{"formula": "amorphous indium gallium oxide with an atomic In:Ga ratio of 1:5", "case": "O atom (bonded to 1 In and 2 Ga; 3.22 Å from the defect) at interstitial H (charge +1; as a hydroxyl; nearest metals Ga at 2.4 Å, Ga at 2.5 Å, Ga at 2.6 Å, In at 2.8 Å and Ga at 2.8 Å)", "xc": "LAK on r²SCAN geometries", "remark": "such values missed their lab check; a learned potential made the glass", "¹⁷O quadrupole coupling constant (C_Q) [MHz]": 4.90}
{"formula": "amorphous 3:2:1 indium-gallium-zinc oxide", "case": "O atom (bonded to 2 In and 2 Ga; 2.74 Å from the defect) at an O vacancy holding two H (charge 0; as two H on metals; the missing O was bonded to 1 In, 1 Ga and 1 Zn; nearest metals Ga at 1.8 Å, Zn at 1.9 Å, In at 2.2 Å, Ga at 3.2 Å and Ga at 3.5 Å)", "xc": "r2SCAN meta-GGA", "remark": "such values missed their lab check; a learned potential made the glass", "¹⁷O quadrupole coupling constant (C_Q) [MHz]": 2.39, "asymmetry parameter η of the electric field gradient tensor": 0.48}